Computed values

| crystal | symmetry | theory | net spin moment [μB/atom] | experiment |
|---|---|---|---|---|
| CoMn3Ni2 | P4/mmm | optB86b-vdW | 2.18 | - |
| Co2B | I4/mcm | DFT-HSE06 | 0.97 | saturation moment per atom 0.507 μB (Al2Cu type, bulk magnetic measurements) |